First-principles data

Within revTPSS, Hf3Ge in P42/n is found to have a density of 12.79 g/cm³ and a states at Fermi level of 0.85 per eV per atom. Within r2SCAN+rVV10, HgZn2Se2S in Cmc21 is found to have a density of 6.19 g/cm³, an energy above competing phases of 42 meV/atom and a cohesive energy of 2.74 eV/atom. Ag2MnSnTe4(001) in I-42m was studied in r2SCAN, where its adsorption energy of H by r2SCAN equals 0.72 eV. K3SbSe3 in P213 was studied in r2SCAN+rVV10, where its energy of formation equals -1.13 eV/atom. Within r2SCAN+rVV10, BiMoO4 in Cmcm is found to have a density of 7.64 g/cm³, an energy above competing phases of 14 meV/atom, a cohesive energy of 5.20 eV/atom and a states at Fermi level of 0.19 per eV per atom. The (110) surface of NbPd6Ag in Cmmm was studied in r2SCAN, where its surface energy equals 1.50 J/m2. LiSn4Tc in I4/mcm was studied in r2SCAN+rVV10, where its net moment equals 0.00 μB/atom. L-SbOF in Pnma was studied in HSE06, where its calculated least direct gap equals 4.33 eV and its calculated band gap with spin-orbit coupling equals 4.32 eV. CoFe8O16Zn3 in P-4m2 was studied in HSE06, where its density equals 5.29 g/cm³ and its energy above competing phases equals 3 meV/atom. Within r2SCAN+U+rVV10, CaMnGe2O6 in C2/c is found to have a density of 4.56 g/cm³ and an energy above competing phases of -3 meV/atom. double perovskite neodymium magnesium titanate was studied in r2SCAN, where its bulk modulus equals 167 GPa. Within r2SCAN, O10SrV4 in P-1 is found to have a density of 3.91 g/cm³, an energy above competing phases of -5 meV/atom and a cohesive energy of 6.02 eV/atom.